α-cristobalite SiO2(101) with 4.9 single silanols per nm², etch step (*O)2SiF2 + CF2(g) → (*O)SiF2-CF2-*O (CF2 inserting into the Si-O back bond; once the site has reacted with 1 HF), 1.63 nm² cell; transition-state theory on RPBE//r²SCAN+rVV10 (remark: r2SCAN+rVV10 missed its lab check on barriers); log10 of the rate of passing over the activation barrier in s⁻¹ per available site, gas reactant at 1 Torr, 25 °C: -12.7; log10 of the rate of passing over the activation barrier in s⁻¹ per available site, gas reactant at 1 Torr, 250 °C: -6.9; log10 of the rate of passing over the activation barrier in s⁻¹ per available site, gas reactant at 1 Torr, 600 °C: -3.7
amorphous Si3N4, surface groups: 4.3 NH2/nm² + 4.3 NH/nm², reaction RuCpEt(CO)2 → Ru(C5H5)Et(CO)* + CO (RuCpEt(CO)2 = dicarbonyl(cyclopentadienyl)(ethyl)ruthenium) at a full inhibitor layer of acetic acid (bound by AcOH + NH2* → C2H3O2* + NH3; 4.3 per nm²), less one molecule per cell,, 1.16 nm² supercell, gas pressure 10 Pa; transition-state theory on rev-vdW-DF2//r²SCAN+rVV10 (remark: not checked against measurements; an unconfirmed saddle; its edge-sharing tetrahedra may be unusually reactive; one patch of a glass that a learned potential made; the separated products may be too high; the slab has a lower form; with estimated vibrations); log10(net TOF / s⁻¹) at 150 °C, without competing reactions: -21.5; log10(net TOF / s⁻¹) at 250 °C, without competing reactions: -17.5; log10(net TOF / s⁻¹) at 350 °C, without competing reactions: -14.8
clean GaAs(001)-c(4×4)β, neutral Sn atom on Ga's site, 1.28 nm² cell; r²SCAN+rVV10; mean Sn–host bond length with Sn two atomic layers below the topmost layer: 2.60 Å; mean length of the Sn atom's bonds to the host (in the fifth atomic layer): 2.60 Å; mean length of the Sn atom's bonds to the host (in the seventh atomic layer): 2.60 Å; mean length of the Sn atom's bonds to the host (in the ninth atomic layer): 2.60 Å
gas-phase dissociative ionization e⁻ + ZrCp(NMe2) → ZrCp + NMe2⁺ + 2 e⁻; r²SCAN-D4//ωB97X-D3(BJ) (remark: not checked against measurements; a ground state's spin is unsure; the ion is taken intact, though it has a lower isomer); thermodynamic threshold energy at 0 K: 12.22 eV
amorphous InGaZnO4 (cooled at 3 K/ps), In atom (neighbours O at 2.09, 2.13, 2.24, 2.26, 2.27 and 2.29 Å; nearest metal Ga at 3.07 Å; 4.62 Å from the defect) at an O vacancy (charge +1; the missing O was bonded to 3 In; nearest metals In at 1.8 Å, In at 2.3 Å, In at 2.4 Å, Ga at 2.9 Å and Ga at 3.5 Å); LAK on r²SCAN geometries (remark: not checked against measurements; a learned potential made the glass; it may ionize in a larger cell; the isotropic part lacks core polarization; this form is never the stable one in HSE06); isotropic hyperfine interaction with the indium-115 nucleus: 119 MHz; ¹¹⁵In hyperfine coupling tensor principal component (smallest in magnitude): 117 MHz; ¹¹⁵In HFCC (intermediate-magnitude principal component): 117 MHz; A_max(¹¹⁵In) (hyperfine principal value of largest magnitude): 123 MHz
NH3 adsorbate layer on the Si termination of HfSi(210) (axis convention b < c < a), in-plane cell area 1.07 nm²; harmonic free energies on rev-vdW-DF2 (remark: not checked against measurements; rough, and ignores reactions); equilibrium areal density of the adsorbate at 200 °C and a NH3 pressure of 10 Pa: 1.9 per nm²; equilibrium areal density of the adsorbate at 300 °C and a NH3 pressure of 10 Pa: 0.0 per nm²; equilibrium areal density of the adsorbate at 400 °C and a NH3 pressure of 10 Pa: 0.0 per nm²
tetragonal MoSi2 (I4/mmm), unsupported 1.81-nm-thick nanosheet with (110) faces, made, slab of 8 atomic layers, ordered H adlayer (5.6 atoms/nm²) on the top surface; PBEsol on rescaled r²SCAN geometries (remark: not checked against measurements); adsorption energy per H atom relative to ½ H2 (negative = bound, no ZPE): -0.39 eV
the gas-phase dissociative electron attachment e⁻ + Mo(CO)2(NH3) → Mo(CO)(NH3)⁻ + CO; B2GP-PLYP-D3(BJ)//ωB97X-D3(BJ) (remark: not checked against measurements; a ground state's spin is unsure); thermodynamic threshold energy at 0 K: 1.95 eV
NiAs-type CuSn (P6_3/mmc), r2SCAN lattice parameters and atomic positions; PBEsol + Boltzmann transport with a constant mean free path (remark: the same calculation in r2SCAN missed its lab check); normal Hall coefficient at 295 K (low field along a, negative for n-type conduction): -0.466 ×10⁻¹⁰ m³/C; ordinary weak-field Hall coefficient at 295 K with the field along the c axis (negative for electron-like carriers): -0.980 ×10⁻¹⁰ m³/C; directionally averaged low-field Hall coefficient R0 at T = 295 K: -0.637 ×10⁻¹⁰ m³/C
amorphous Al2O3 with 7.2 OH per nm², WCl5 adsorbed on a full inhibitor layer of acetylacetone (enol) (bound by Hacac + OH* → C5H7O2* + H2O; 3.6 per nm²), 1.11 nm² cell, gas at 10 Pa; transition-state theory on rev-vdW-DF2//r²SCAN+rVV10 (remark: not checked against measurements; one patch of a glass that a learned potential made; the slab has a lower form; with estimated vibrations); log₁₀ of the equilibrium fractional surface coverage of the undissociated molecule at 400 °C, reactions excluded: -8.7
aqueous-phase ligand exchange equilibrium [Fe(NH3)3(H2O)3]³⁺ + NH3 ⇄ [Fe(NH3)4(H2O)2]³⁺ + H2O; PBE0-D3(BJ)/SMD//B3LYP-D4 with 12 explicit outer waters (remark: the same calculation in ωB97M-V/SMD missed its lab check; the method's mean absolute error on like measurements is 2.2 log units); lg K for complex formation at 25 °C: 2.1
reaction ring-C6* → chain-C6* on Al-terminated θ-CuAl2(001), chain-C6: a chain of bare carbon atoms, ring-C6: a ring of bare carbon atoms; rev-vdW-DF2 (remark: not checked against measurements; the surface itself rearranges); reaction energy with each species adsorbed separately: -0.87 eV